HSE run on La2Au3ZnGa4 in P-4m2, neutral H interstitial (H_i), periodic cell with 30 atoms finished: density of states within about 0.4 eV of the Fermi energy = 0.348 states/eV per atom
HSE run on Ca2MgCu2 in P-3m1, Mg-site Cd (CdMg), substituted fraction x = 1/6 (remark: doubtful) finished: density of states within about 0.4 eV of the Fermi energy = 0.579 states/eV per atom
HSE run on gamma-TiAl, Ti-site In (InTi), substituted fraction x = 1/16 finished: density of states within about 0.4 eV of the Fermi energy = 0.550 states/eV per atom
HSE06+D3(BJ) run on Ta2WMoS8 in P3m1, S-site Cl (ClS) (site 6 of 8), substituted fraction x = 1/32 (remark: doubtful: the cells may differ in a second way, such as a distortion that only some of them made, so their differences needn't come from the stated change) finished: density of states within about 0.4 eV of the Fermi energy = 0.250 states/eV per atom
GGA-PBEsol run on YbPd2Si in Pnma finished: density of states within about 0.4 eV of the Fermi energy = 3.715 states/eV per atom
MS0 run on Ca2Rh3Pt in R-3m, Ba substituting for Ca, 1 in 8 finished: density of states within about 0.4 eV of the Fermi energy = 0.744 states/eV per atom
GGA-PBEsol run on Mg4GaSn3 in P4/mmm (remark: doubtful) finished: density of states within about 0.4 eV of the Fermi energy = 0.439 states/eV per atom
LDA (VWN) run on CoSn2 in I4/mcm finished: density of states within about 0.4 eV of the Fermi energy = 0.589 states/eV per atom
BLYP run on Zr3Sc3Sn2 in Fmmm finished: density of states within about 0.4 eV of the Fermi energy = 1.322 states/eV per atom, E_mix (ref. Sc3Sn and Zr3Sn, both Pm-3m) = -4.204 meV/atom
GGA-PBEsol run on Sr2Mg4SnGe3 in C222, Sr-site Ca (CaSr), substituted fraction x = 1/6 (remark: doubtful) finished: density of states within about 0.4 eV of the Fermi energy = 0.184 states/eV per atom
GGA-PBEsol run on InB5P3As3 in Cm, As-site Si (SiAs) (next to 3 B and 1 In), substituted fraction x = 1/9 finished: density of states within about 0.4 eV of the Fermi energy = 0.066 states/eV per atom
r²SCAN+SOC run on Ba3Ga4Si2 in C2/m, neutral Si vacancy (VSi), periodic cell with 27 atoms finished: density of states within about 0.4 eV of the Fermi energy = 0.499 states/eV per atom
rev-vdW-DF2 run on A15 Nb3Te finished: density of states within about 0.4 eV of the Fermi energy = 0.543 states/eV per atom
r²SCAN run on CoNiCu2 in P2/m finished: density of states within about 0.4 eV of the Fermi energy = 0.639 states/eV per atom, spin polarisation near the Fermi level = -52.93 %, largest atomic spin magnetic moment = 1.927 μB
r²SCAN run on BaNb4O6 in Cmmm, Ta substituting for Nb (5-fold site), 1 in 12 finished: density of states within about 0.4 eV of the Fermi energy = 0.230 states/eV per atom
r²SCAN-L run on Zr5P2S4 in R-3m, P-site Se (SeP), substituted fraction x = 1/6 finished: density of states within about 0.4 eV of the Fermi energy = 0.377 states/eV per atom
r²SCAN run on ScPdGa4 in P2_1/m, Ga-site Pb (PbGa) (10-fold site), substituted fraction x = 1/16 finished: density of states within about 0.4 eV of the Fermi energy = 0.301 states/eV per atom
HSE run on Sc3MoN4 in P2/c, neutral Sc vacancy (VSc) (site 2 of 3), periodic cell with 32 atoms finished: density of states within about 0.4 eV of the Fermi energy = 0.132 states/eV per atom
HSE run on Th5Pb4 in P6_3/mcm, Pb-site Cd (CdPb) (8-fold site), substituted fraction x = 1/16 finished: density of states within about 0.4 eV of the Fermi energy = 0.606 states/eV per atom
optB88-vdW run on Ta2Pd9Zn in P4/mmm, Ta-site W (WTa), substituted fraction x = 1/8 finished: density of states within about 0.4 eV of the Fermi energy = 0.548 states/eV per atom
HSE run on NaBaTa2O6 in C2/m finished: density of states within about 0.4 eV of the Fermi energy = 0.151 states/eV per atom
r²SCAN run on Hf2V3Rh in R-3m, Hf-site Zr (Zr_Hf), substituted fraction x = 1/8 (remark: doubtful: the average over energy may be far from the value at the Fermi level itself, and can even change the other way) finished: density of states within about 0.4 eV of the Fermi energy = 0.805 states/eV per atom
HSE run on BaRh3B2 in P6/mmm, Rh-site Au (AuRh), substituted fraction x = 1/18 finished: density of states within about 0.4 eV of the Fermi energy = 0.239 states/eV per atom
GGA-PBEsol run on SnPb3GeSi in Cm finished: density of states within about 0.4 eV of the Fermi energy = 0.192 states/eV per atom, E_mix (ref. SnGe4Si and SnPb4Si, both Cm) = 22.16 meV/atom
GGA-PBEsol run on Ti2NbPt3 in Imma finished: density of states within about 0.4 eV of the Fermi energy = 0.831 states/eV per atom, spin polarisation near the Fermi level = 0.53 %, arithmetic mean of the Voigt and Reuss shear moduli = 101.3 GPa, Hill-averaged Young's modulus = 264.9 GPa, largest atomic spin magnetic moment = 0.168 μB, ν_VRH = 0.307
rVV10 run on Pt3NiSe8 in R-3m finished: density of states within about 0.4 eV of the Fermi energy = 0.288 states/eV per atom
optB88-vdW run on AuF2 in Cmce (remark: doubtful: the cell isn't fully relaxed) finished: density of states within about 0.4 eV of the Fermi energy = 0.457 states/eV per atom
r²SCAN+SOC run on Ba3Mg4Au4 in Immm, neutral Ba vacancy (VBa) (14-fold site), periodic cell with 33 atoms finished: density of states within about 0.4 eV of the Fermi energy = 0.488 states/eV per atom
PBEsol+SOC run on Ti3VN4 in Pm-3m finished: density of states within about 0.4 eV of the Fermi energy = 0.562 states/eV per atom, largest atomic spin magnetic moment = 0.642 μB, maximum absolute local orbital moment = 0.014 μB
r²SCAN+SOC run on Nb2TiMoC4 in I-4m2, neutral antisite Nb on the Ti sublattice (NbTi), periodic cell with 32 atoms finished: density of states within about 0.4 eV of the Fermi energy = 0.389 states/eV per atom
HSE run on ScIrBi in F-43m, neutral Ar interstitial (Ar_i), periodic cell with 24 atoms finished: density of states within about 0.4 eV of the Fermi energy = 0.551 states/eV per atom
GAM run on TaNb4Ga3 in I4/mcm finished: density of states within about 0.4 eV of the Fermi energy = 0.687 states/eV per atom